Simulation summary

Task: estimate the PBEsol (partly with r2SCAN force constants) + T-matrix and Boltzmann transport result for Cr on the C site in zinc-blende silicon carbide (q = +1, spin moment 3 μB, Cr relaxed off-site into an interstitial-vacancy-like configuration, defect density 1e20 cm⁻³, without phonon-carrier scattering) (remark: the same calculation in r2SCAN missed its lab check on dopants that give free carriers; the defect's scattering is probably a little low; leaves out scattering by the defect's spin or reorientation; may not be converged in the phonon mesh).
Answer: κ_L at 200 K 178 W/mK, κ_L at 400 K 119 W/mK and κ_L at 600 K 92.3 W/mK